{"compound": "CuIn₂Te₄", "space_group": "P4̄2m, no. 111", "method": "HSE06", "theoretical E_gap [eV]": 0.00}
{"compound": "Fr₂BeSe₂", "space_group": "Ibam, no. 72", "system": "Al_Be defect, 1 of 6 replaced", "method": "PBEsol", "substitution energy [eV]": 0.93}
{"compound": "vacancy-ordered double perovskite Rb₂TiBr₆", "system": "Sb_Ti defect, 1 of 4 replaced", "method": "r2SCAN", "cell spin magnetic moment [μ_B]": 1, "largest on-site spin moment [μ_B]": 0.177}
{"compound": "La₂Sc₂Ge₂N(100)", "space_group": "I4/mmm, no. 139", "system": "thickness t = 4.4 Å", "method": "r2SCAN", "surface energy γ [J m-2]": 1.27}
{"compound": "Cu₃AsSe₄", "space_group": "P4̄3m, no. 215", "system": "P_Se defect, doped with 6.25% phosphorus", "method": "r2SCAN", "lattice parameter a [Å]": 5.534, "mean distance between the dopant and its 4 nearest neighbours [Å]": 2.247, "change in average atomic volume [%]": -1.250}
{"compound": "Au₂AgAl(110)", "space_group": "P4/mmm, no. 123", "system": "thickness t = 4.4 Å", "method": "PBEsol", "surface energy γ [J m-2]": 1.07}
{"compound": "Mg2PbF6", "space_group": "P-31m", "system": "(10-11) surface, 10.3 Å film", "method": "HSEsol", "electron affinity χ [eV]": 2.19}
{"compound": "VCrIr6", "space_group": "P-6m2", "system": "Pd substituting for Ir (site 2 of 2), 1 in 18", "method": "vdW-DF-C09", "mean density of states in a window of roughly ±0.4 eV centred on EF [states/eV per atom]": 0.692}